First-principles data

r2SCAN+rVV10//rev-vdW-DF2 run on reaction Ru(acac)3* + H* → Ru(acac)2* + Hacac* on Al/Ru-terminated RuAl(110), Hacac: acetylacetone (enol), acac: acetylacetonate (remark: the same calculation in rev-vdW-DF2 missed its lab check; the energy of spin polarization is rev-vdW-DF2's; the path may rise further; the barrier may be far too high, as the path may not begin at the reactant's lowest pose; only an estimate, as no saddle converged; the slab's lower magnetic state isn't used) finished: activation energy Ea (reference: reactants adsorbed separately) = 2.29 eV
rev-vdW-DF2 run on Rh(100) surface step *Rh(acac)2 + *O → *Rh(CH3C(O)CHC(CH2)O)(acac) + *OH, acac: acetylacetonate (remark: this method missed its lab check) finished: activation energy Ea (reference: reactants adsorbed separately) = 0.76 eV
rev-vdW-DF2 run on reaction Ru(dmbd)(CO)3* + O* → Ru(dmbd)(CO)2* + CO2* on Ru(10-15) precovered with 5.9 O per nm², 1.69 nm² cell, dmbd: 2,3-dimethylbutadiene (remark: this method missed its lab check on clean surfaces' barriers; the layer rearranges into a higher form than its reference, and a lower one may exist; the search may have missed a lower arrangement of the layer) finished: activation energy Ea (reference: reactants adsorbed separately) = 1.15 eV
RPBE//rev-vdW-DF2 run on the reaction Mo(CH2CHCH2)Cp(CO)2* + O* → Mo(cyclo[CCHCHCHCH])(CH2CHCH2)(CO)2* + OH* on Mo(321) precovered with 10.8 O per nm², 1.67 nm² cell (remark: an adsorbed state may be short-lived; it may split as it lands) finished: activation energy Ea (reference: reactants adsorbed separately) = 2.50 eV
r2SCAN+rVV10//rev-vdW-DF2 run on reaction of adsorbed cyclo[CCCH2CHCCHCH2CH] with adsorbed O to adsorbed cyclo[CCCHCH2CHCCHCH] and OH on Pt(111) (remark: the same calculation in rev-vdW-DF2 missed its lab check) finished: activation energy Ea (reference: reactants adsorbed separately) = 1.65 eV
rev-vdW-DF2 run on Si3H8* + F* → SiH3SiH2SiH2* + HF* on Si/Ti-terminated C54-type TiSi2(131) (a < b < c setting) (remark: this method missed its lab check; only an estimate, as no saddle converged; further bonds break past the saddle) finished: activation energy Ea (reference: reactants adsorbed separately) = 1.96 eV
rev-vdW-DF2 run on elementary step H2O(ads) + I(ads) → HI(ads) + OH(ads) on ScSi(010) (Sc/Si termination, axes c < a < b) (remark: this method missed its lab check) finished: activation energy Ea (reference: reactants adsorbed separately) = 1.09 eV
r2SCAN+rVV10//rev-vdW-DF2 run on surface reaction Ir(CH2CHCH2)3* + O* ⟶ Ir(CH2CHCH2)2* + CH2CH(CH2)O* on the Ir(100) slab (remark: the same calculation in rev-vdW-DF2 missed its lab check; only an estimate, as no saddle converged) finished: activation energy Ea (reference: reactants adsorbed separately) = 0.38 eV
RPBE//rev-vdW-DF2 run on the reaction NH* + O* → OH* + N* on Al/Cu-terminated θ-CuAl2(101) finished: activation energy Ea (reference: reactants adsorbed separately) = 1.28 eV
optB88-vdW//rev-vdW-DF2 run on the reaction H2O* + O* → 2 OH* on Al/Co-terminated CoAl(110) precovered with 6.6 AlCl per nm², 0.91 nm² cell (remark: the same calculation in rev-vdW-DF2 missed its lab check on clean surfaces' barriers; an adsorbed state may be short-lived) finished: activation energy Ea (reference: reactants adsorbed separately) = 0.19 eV
r2SCAN+rVV10//rev-vdW-DF2 run on the reaction HfCp2(NH)* + H* → HfCp(NH)* + CpH* on Hf/N-terminated HfN(100) (remark: the same calculation in rev-vdW-DF2 missed its lab check; an adsorbate's ring lies on the surface, and has nearly left its metal; the saddle is only one stage's, and another may be higher; the barrier may be far too high, as the path may not begin at the reactant's lowest pose; DFT didn't follow the whole path) finished: activation energy Ea (reference: reactants adsorbed separately) = 2.20 eV
optB88-vdW//rev-vdW-DF2 run on reaction Ni(CH2CHCH2)* + O* → Ni* + CH2CHCH2O* on Ni(111) (remark: the same calculation in rev-vdW-DF2 missed its lab check; only an estimate, as no saddle converged) finished: activation energy Ea (reference: reactants adsorbed separately) = 1.49 eV
optB88-vdW//rev-vdW-DF2 run on the reaction Ta(CH3)3Cl2* + H* → Ta(CH3)3Cl* + HCl* on N-terminated ε-TaN(10-11) (remark: the same calculation in rev-vdW-DF2 missed its lab check; a much lower path may exist; only an estimate, as no saddle converged; a reactant or product has no intact minimum) finished: activation energy Ea (reference: reactants adsorbed separately) = 2.74 eV
RPBE//rev-vdW-DF2 run on the reaction ZrI4* + AlCl2* → AlCl2I* + ZrI3* on Al-terminated D023-ZrAl3(110) finished: activation energy Ea (reference: reactants adsorbed separately) = 0.41 eV
rev-vdW-DF2 run on reaction Ni(CH3CH(CH2)CH3)Cl* + H* → NiCl* + CH3CH(CH3)CH3* on Al-terminated NiAl(100) (remark: this method missed its lab check) finished: activation energy Ea (reference: reactants adsorbed separately) = 0.99 eV